{"formula": "InCa6SbO2(100) surface", "sg": "Fm-3m", "xc": "DFT (r2SCAN)", "γ_surf [J m-2]": 0.9}
{"formula": "NiLa(210) surface", "sg": "Pm-3m", "case": "treated as non-magnetic", "xc": "DFT (r2SCAN)", "remark": "perhaps lowered by a distortion", "γ_surf [J m-2]": 0.9}
{"formula": "CuPd2LiH2(021) surface", "sg": "Cmmm", "xc": "r2SCAN+rVV10", "γ_surf [J m-2]": 1.1}
{"formula": "Ta2HgO6(0001) surface", "sg": "P-31m", "xc": "r2SCAN+rVV10", "γ_surf [J m-2]": 0.7}
{"formula": "RaPtCu", "sg": "P63/mmc", "case": "(10-12) surface", "xc": "r2SCAN+rVV10", "γ_surf [J m-2]": 0.8}
{"formula": "HfGe2N4(0001) surface", "sg": "P-3m1", "xc": "r2SCAN+rVV10", "γ_surf [J m-2]": 0.3}
{"formula": "PtLaP(110) surface", "sg": "I41md", "xc": "r2SCAN+rVV10", "γ_surf [J m-2]": 1.4}
{"formula": "Sn2Pt6P(10-12) surface", "sg": "P-62m", "xc": "DFT (r2SCAN)", "γ_surf [J m-2]": 0.7}